DFT results

According to r2SCAN with half a core hole, an O atom (neighbours Ga at 1.89 Å (which has 4 O), Zn at 1.91 Å (4 O), In at 2.13 Å (5 O); 2.3 Å from the defect) at an O vacancy (charge +2; the missing O was bonded to 1 In, 1 Ga and 1 Zn; nearest metals In at 2.3 Å, Zn at 2.5 Å, Ga at 2.7 Å, In at 3.4 Å and In at 3.5 Å) in amorphous In-Ga-Zn oxide (In:Ga:Zn = 1:1:4) (1 eV broadening, energy scale calibrated to ZnO's measured peak) (remark: not checked against measurements; a learned potential made the glass) has a cross section at the 1st of 5 maxima in the O K-edge NEXAFS spectrum of 0.99 Mb, a σ_abs at O K-edge peak 2 of 5 of 0.92 Mb, an O K-edge XANES peak cross-section (peak 3 of 5) of 0.87 Mb, a cross section at the 4th of 5 maxima in the O K-edge XANES of 0.57 Mb and a cross section at the 5th of 5 maxima in the O K-edge XANES of 0.44 Mb.
At the LAK with a full core hole on r2SCAN geometries level, an O atom (of a hydroxyl; neighbours In at 2.14 Å (which has 6 O), Zn at 2.21 Å (6 O); H at 0.981 Å; 0.98 Å from the defect) at interstitial H (charge +1; as a hydroxyl; nearest metals Zn at 2.5 Å, Zn at 2.5 Å, In at 2.6 Å, In at 2.8 Å and In at 3.1 Å) in InGaZnO4 with an amorphous structure (1 eV smearing, energy calibration from the experimental ZnO peak position) (remark: not checked against measurements; a learned potential made the glass; includes a lasting rearrangement of the glass) shows a cross section at the 1st of 2 maxima in the O K-edge NEXAFS spectrum of 0.91 Mb and a σ_abs at O K-edge peak 2 of 2 of 1.26 Mb.
At the LAK with a full core hole on r2SCAN geometries level, an O atom (neighbours In at 2.09 Å (which has 5 O), In at 2.17 Å (5 O), In at 2.19 Å (5 O); 2.44 Å from the defect) at an O vacancy (charge +2; the missing O was bonded to 4 In; nearest metals In at 2.3 Å, In at 2.4 Å, In at 2.5 Å, In at 2.6 Å and In at 3.6 Å) in In-Ga-Zn oxide (amorphous, 3:1:1 metal atomic ratio) (1 eV smearing, energy calibration from the experimental ZnO peak position) (remark: not checked against measurements; a learned potential made the glass) shows a cross section at the 1st of 3 maxima in the O K-edge NEXAFS spectrum of 0.90 Mb, a σ_abs at O K-edge peak 2 of 3 of 0.93 Mb and an O K-edge XANES peak cross-section (peak 3 of 3) of 0.38 Mb.
According to r2SCAN with a full core hole, an O atom (neighbours Ga at 1.85 Å (which has 4 O), Zn at 2.09 Å (5 O), In at 2.11 Å (6 O), Ga at 2.32 Å (5 O)) in In-Ga-Zn oxide (amorphous, 4:2:3 metal atomic ratio) (pristine structure from quench run 1, 1 eV line broadening, absolute energy scale set by the measured peak of ZnO) (remark: not checked against measurements; a learned potential made the glass) has a cross section at the 1st of 2 maxima in the O K-edge NEXAFS spectrum of 1.07 Mb and a σ_abs at O K-edge peak 2 of 2 of 0.72 Mb.
At the LAK with a full core hole on r2SCAN geometries level, an O atom (neighbours Zn at 1.92 Å (which has 4 O), Ga at 1.94 Å (5 O), In at 2.19 Å (5 O), In at 2.35 Å (6 O); 3.21 Å from the defect) at an O vacancy (charge +2; the missing O was bonded to 1 Ga and 2 Zn; nearest metals Zn at 2.4 Å, Ga at 2.5 Å, Zn at 2.7 Å, Zn at 3.0 Å and Zn at 3.4 Å) in In-Ga-Zn oxide (amorphous, 5:1:3 metal atomic ratio) (1 eV smearing, energy calibration from the experimental ZnO peak position) (remark: not checked against measurements; a learned potential made the glass; includes a lasting rearrangement of the glass) shows a cross section at the 1st of 2 maxima in the O K-edge NEXAFS spectrum of 0.99 Mb and a σ_abs at O K-edge peak 2 of 2 of 0.72 Mb.
At the r2SCAN with a full core hole level, an O atom (neighbours Zn at 1.95 Å (which has 4 O), In at 2.05 Å (5 O), In at 2.11 Å (6 O)) in amorphous In-Zn oxide (In:Zn = 1:1) (defect-free, quenched sample 1, 1 eV broadening, energy scale calibrated to ZnO's measured peak) (remark: not checked against measurements; a learned potential made the glass) shows a cross section at the 1st of 3 maxima in the O K-edge NEXAFS spectrum of 0.93 Mb, a σ_abs at O K-edge peak 2 of 3 of 0.78 Mb and an O K-edge XANES peak cross-section (peak 3 of 3) of 0.50 Mb.
At the r2SCAN with a full core hole level, an O atom (neighbours Zn at 1.93 Å (which has 4 O), Zn at 1.94 Å (5 O), Zn at 1.94 Å (4 O), Zn at 2.10 Å (5 O)) in In-Ga-Zn oxide (amorphous, 5:1:6 metal atomic ratio) (pristine structure from quench run 1, 1 eV line broadening, absolute energy scale set by the measured peak of ZnO) (remark: not checked against measurements; a learned potential made the glass) shows a cross section at the 1st of 2 maxima in the O K-edge NEXAFS spectrum of 1.25 Mb and a σ_abs at O K-edge peak 2 of 2 of 1.11 Mb.
At the r2SCAN with half a core hole level, an O atom (neighbours Ga at 1.91 Å (which has 4 O), Ga at 1.94 Å (4 O), Zn at 2.16 Å (4 O), In at 2.31 Å (5 O)) in In-Ga-Zn oxide (amorphous, 2:1:1 metal atomic ratio) (pristine structure from quench run 1, 1 eV line broadening, absolute energy scale set by the measured peak of ZnO) (remark: not checked against measurements; a learned potential made the glass) shows a cross section at the 1st of 2 maxima in the O K-edge NEXAFS spectrum of 0.98 Mb and a σ_abs at O K-edge peak 2 of 2 of 1.16 Mb.
At the r2SCAN with a full core hole level, an O atom (neighbours Ga at 1.86 Å (which has 4 O), Ga at 1.89 Å (5 O), Ga at 2.09 Å (5 O)) in Ga2O3 with an amorphous structure (pristine structure from quench run 3, 1 eV line broadening, absolute energy scale set by the measured peak of ZnO) (remark: not checked against measurements; a learned potential made the glass) shows a cross section at the 1st of 2 maxima in the O K-edge NEXAFS spectrum of 1.40 Mb and a σ_abs at O K-edge peak 2 of 2 of 0.93 Mb.
At the r2SCAN with a full core hole level, an O atom (neighbours Ga at 1.82 Å (which has 4 O), Ga at 1.87 Å (5 O), Zn at 2.01 Å (5 O); 3.31 Å from the defect) at an O vacancy (charge +2; the missing O was bonded to 1 In, 1 Ga and 1 Zn; nearest metals In at 2.4 Å, Zn at 2.4 Å, Ga at 3.2 Å, Ga at 3.3 Å and In at 3.4 Å) in In-Ga-Zn oxide (amorphous, 1:3:2 metal atomic ratio) (1 eV smearing, energy calibration from the experimental ZnO peak position) (remark: not checked against measurements; a learned potential made the glass; includes a lasting rearrangement of the glass) shows a cross section at the 1st of 3 maxima in the O K-edge NEXAFS spectrum of 1.02 Mb, a σ_abs at O K-edge peak 2 of 3 of 0.93 Mb and an O K-edge XANES peak cross-section (peak 3 of 3) of 0.81 Mb.
At the LAK with a full core hole on r2SCAN geometries level, the mean spectrum of 8 random O atoms in In-Ga-Zn oxide (amorphous, 4:1:1 metal atomic ratio) (pristine structure from quench run 3, 1 eV line broadening, absolute energy scale set by the measured peak of ZnO) (remark: not checked against measurements; a learned potential made the glass) shows a cross section at the 1st of 2 maxima in the O K-edge NEXAFS spectrum of 0.97 Mb and a σ_abs at O K-edge peak 2 of 2 of 0.69 Mb.
At the r2SCAN with a full core hole level, an O atom (neighbours Ga at 1.89 Å (which has 5 O), Zn at 1.98 Å (4 O), In at 2.11 Å (6 O), Zn at 2.48 Å (6 O)) in In-Ga-Zn oxide (amorphous, 1:3:6 metal atomic ratio) (pristine structure from quench run 4, 1 eV line broadening, absolute energy scale set by the measured peak of ZnO) (remark: not checked against measurements; a learned potential made the glass) shows a cross section at the 1st of 3 maxima in the O K-edge NEXAFS spectrum of 1.22 Mb, a σ_abs at O K-edge peak 2 of 3 of 0.97 Mb and an O K-edge XANES peak cross-section (peak 3 of 3) of 0.54 Mb.